- TlAlPAs (P-4m2, No. 115): rMS-RPBEl volume 25.4 Å³ per atom
- BaLi2SiTe3Se (Cm, No. 8): r²SCAN volume 30.3 Å³ per atom